LaNi2As2 [I4/mmm] | DFT-r2SCAN | magnetic moment 0.00 μB/atom
HB4O5F3 [Pc] | DFT-r2SCAN | magnetic moment 0.00 μB/atom
BaNi2Si2 [Cmcm] | DFT-r2SCAN | magnetic moment 0.00 μB/atom
KZrSnF7 [Cmcm] | r2SCAN+rVV10 | magnetic moment 0.00 μB/atom
NbNi4 [I4/m] | DFT-PBE | magnetic moment 0.00 μB/atom
K3OBr [Pm-3m] | r2SCAN+rVV10 | magnetic moment 0.00 μB/atom
silver niobium oxide [R-3] | DFT-r2SCAN | magnetic moment 0.00 μB/atom
CrB-type YGe [Cmcm] | DFT-r2SCAN | magnetic moment 0.00 μB/atom
InAlTe3 [Cc] | DFT-r2SCAN | magnetic moment 0.00 μB/atom
LiAg4SbO4 [P2/c] | r2SCAN+rVV10 | magnetic moment 0.00 μB/atom
Hg3SnF6 [P21/c] | DFT-r2SCAN | magnetic moment 0.00 μB/atom
ordered LiMg0.5Zn0.5 [Fm-3m] | DFT-r2SCAN | magnetic moment 0.00 μB/atom
SrZnGe [P63/mmc] | DFT-r2SCAN | magnetic moment 0.00 μB/atom
NaAl(SO4)2 [P-4] | DFT-r2SCAN | magnetic moment 0.00 μB/atom
Sc2RhPd [Fm-3m] | DFT-PBEsol | magnetic moment 0.00 μB/atom
Na3BaTl2 [P6/mmm] | DFT-PBEsol | magnetic moment 0.00 μB/atom
Y2PdTe2 [P-4m2] | r2SCAN+rVV10 | magnetic moment 0.00 μB/atom
thallium tin trichloride [R3c] | DFT-r2SCAN | magnetic moment 0.00 μB/atom
RbPt2Be2 [I4/mmm] | DFT-r2SCAN | magnetic moment 0.00 μB/atom
Lu5Si3 [P63/mcm] | DFT-r2SCAN | magnetic moment 0.00 μB/atom
Mg2Ga [I41/amd] | DFT-r2SCAN | magnetic moment 0.00 μB/atom
GdMgFeH6 [F-43m] | DFT-r2SCAN (remark: the magnetic order is undecided) | magnetic moment 0.89 μB/atom
Cs2LiAlF6 [Fm-3m] | DFT-r2SCAN | magnetic moment 0.00 μB/atom
TlSbO2 [C2/c] | r2SCAN+rVV10 | magnetic moment 0.00 μB/atom
MgZr3N [Pm-3m] | DFT-PBEsol | magnetic moment 0.00 μB/atom
tungsten disulphide [Pnnm] | r2SCAN+rVV10 | magnetic moment 0.00 μB/atom
Hf2ReAg [P4/mmm] | DFT-r2SCAN | magnetic moment 0.00 μB/atom
ordered VGa0.75Al2.25 [Pmm2] | DFT-r2SCAN | magnetic moment 0.00 μB/atom
NaY3Bi2Te2 [R-3m] | DFT-PBEsol | magnetic moment 0.00 μB/atom
Zr4C3H [R-3m] | DFT-r2SCAN | magnetic moment 0.08 μB/atom
Bi2Sn2PoTe4 [P-3m1] | optB86b-vdW | magnetic moment 0.00 μB/atom
Cs2TeI6 [Fm-3m] | r2SCAN+rVV10 | magnetic moment 0.00 μB/atom